Computed values

HfSeH2 (space group R3m, #160), -0.75% biaxial strain in the (0001) plane; BLYP (remark: without LO-TO splitting); highest zone-center phonon frequency: 1354 cm-1
FeTaF6 (space group Fm-3m); GGA-PBEsol; volume: 16.2 Å³/atom
NiPdLaP2 (space group I-4m2, #119); PBEsol+DMFT; largest lasting moment of a d shell in the paramagnet: 0.047 μB; largest instantaneous moment of a d shell: 0.966 μB; mass enhancement of the quasiparticles: 1.144
Sr5CaAg4Hg2 (space group C2/m); GGA-PBEsol; density of states within about 0.4 eV of the Fermi level: 0.721 states/eV per atom; shear modulus (Hill average): 15.61 GPa; Young's modulus (Hill average): 40.65 GPa; Poisson's ratio (Hill average): 0.302; longitudinal speed of sound in a polycrystal: 2.923 km/s; transverse speed of sound in a polycrystal: 1.557 km/s
Cs3AuBr2 (space group I4/mmm); PBEsol+D3; lowest optical phonon at the zone centre (negative if imaginary): 16.93 cm⁻¹
Rh7Ti (space group Fm-3m, #225), +3% biaxial strain in the (001) plane; GGA-PBEsol; density of states within about 0.2 eV of the Fermi level: 0.944 states/eV per atom; energy relative to the unstrained cell: 31.13 meV/atom; mean in-plane stress, positive in tension: 11.51 GPa
PtAu3 (space group C2/m), +2.4% biaxial strain in the (001) plane; r2SCAN+SOC; computed band gap: 0.00 eV
MgCdZn2Te2S2 (space group Cm); GGA-PBEsol (remark: doubtful); hole mass (harmonic mean over directions): 0.269 m_e
YCoGe (space group P4/nmm); r²SCAN; lattice constant a: 4.006 Å; density: 6.780 g/cm³; mean distance to the nearest neighbour: 2.579 Å; mean distance from Ge to its 4 nearest neighbours: 2.423 Å
Mg2SSe (space group P3m1); PET-OMat-S (machine-learned potential); volume: 25.0 Å³/atom
TbOF (space group P4/nmm, #129); HSE; density of states within about 0.2 eV of the Fermi level: 0.733 states/eV per atom; spin polarisation near the Fermi level: -100 %; largest spin moment on one atom: 5.925 μB
NaHHfF6 (space group P1, #1); HSE; lowest optical phonon at the zone centre (negative if imaginary): 72.70 cm⁻¹
CuLuGe (space group P63/mmc, #194); r²SCAN; volume: 17.9 Å³/atom
Rh2Ti (space group Cmmm, #65), -0.5% biaxial strain in the (001) plane; BEEF-vdW; density of states within about 0.2 eV of the Fermi level: 0.730 states/eV per atom; energy relative to the unstrained cell: 0.808 meV/atom; mean in-plane stress, positive in tension: -1.518 GPa
MgLu2Zn (space group Fm-3m); LDA (VWN)+SOC; density of states within about 0.2 eV of the Fermi level: 0.934 states/eV per atom; mean Fermi velocity: 2.863 10⁵ m/s
Ge3S5Se (space group R3, #146); rVV10 (remark: without LO-TO splitting); highest zone-center phonon frequency: 350 cm-1
ZnCdMg2S4 (space group R3m, #160); PET-OMAD-S (machine-learned potential); shear modulus (Hill average): 43.25 GPa; Young's modulus (Hill average): 109.5 GPa; elastic constant C11: 132.2 GPa; elastic constant C12: 51.50 GPa; elastic constant C13: 48.23 GPa; elastic constant C33: 142.0 GPa
GaNaGeSeS3 (space group P1, #1); r²SCAN (remark: without LO-TO splitting); highest zone-center phonon frequency: 394 cm-1
chalcopyrite AlCuSe2; HSE (remark: without LO-TO splitting); highest zone-center phonon frequency: 370 cm-1
CdBa2O3 (space group Immm, #71); mBJ (remark: doubtful); hole mass (harmonic mean over directions): 1.193 m_e
ZnPtV4 (space group P4/mmm, #123); LDA (VWN); density of states within about 0.2 eV of the Fermi level: 1.047 states/eV per atom
Ba2Cu2In (space group Immm); vdW-DF3-opt1; density of states within about 0.2 eV of the Fermi level: 0.663 states/eV per atom
VZr2B4 (space group Immm, #71); HSEsol; density of states within about 0.2 eV of the Fermi level: 0.348 states/eV per atom
CsRbHOCl (space group P1); HISS (remark: doubtful: the cell may not be fully relaxed; without LO-TO splitting); highest zone-center phonon frequency: 3956 cm-1